{"formula": "orthorhombic Ca2MgAsSb", "sg": "Cmc2_1, no. 36", "case": "at 4 GPa", "xc": "DFT-HSE06", "calculated minimum direct band gap [eV]": 1.675}
{"formula": "orthorhombic Sr4Au4As3P", "sg": "Imm2, no. 44", "case": "-0.5% biaxial strain in the (001) plane", "xc": "DFT-HSE06", "calculated minimum direct band gap [eV]": 0.802, "E_strain [meV atom⁻¹]": 0.280, "half-trace of the in-plane stress tensor (compression negative) [GPa]": -0.345}